[r²SCAN+rVV10] clean (111) surface of bixbyite Y2O3, ligand transfer O* + Hacac → O-H* + acac*, which hands acac to a top Y atom (originally bonded to 5 O), 1.94 nm² supercell: r(O-Y) at the TS, bond formed = 2.61 Å, r(H-O) at the TS, bond formed = 1.68 Å, hydrogen-oxygen distance in the transition-state geometry, for the bond that breaks = 1.04 Å, lower limit of the imaginary vibrational frequency at the transition state = 245 cm-1